Simulation summary

DFT (r2SCAN) gives Sc6PtSn2 (P31m) a cell length a of 7.965 Å and a cell parameter along the c axis of 3.703 Å.